{"compound": "gas-phase reaction Cu(acac)(SMe2) → Cu(acac) + Me2S", "system": "acac: acetylacetonato", "method": "PBE0-D3(BJ)", "Cu-S bond distance to the departing ligand in the reactant complex [Å]": 2.120, "total Wiberg-Mayer bond index to the leaving ligand": 0.42, "inverse compliance constant of the breaking bond [N/m]": 145, "q_Bader(leaving ligand) in the reactant [e]": 0.12, "non-ZPE-corrected dissociation energy to fragments in their unrelaxed geometries [kJ/mol]": 154}
{"compound": "the gas-phase reaction Cu(hfac)(SMe2) → Cu(hfac) + Me2S", "system": "hfac: hexafluoroacetylacetonato", "method": "PBE0-D3(BJ)", "Cu-S bond distance to the departing ligand in the reactant complex [Å]": 2.129, "total Wiberg-Mayer bond index to the leaving ligand": 0.43, "inverse compliance constant of the breaking bond [N/m]": 144, "q_Bader(leaving ligand) in the reactant [e]": 0.15, "non-ZPE-corrected dissociation energy to fragments in their unrelaxed geometries [kJ/mol]": 168}